1. ZnGa2GeAs4 (I-42m): r2SCAN+rVV10 elastic shear modulus 46 GPa, elastic modulus 114 GPa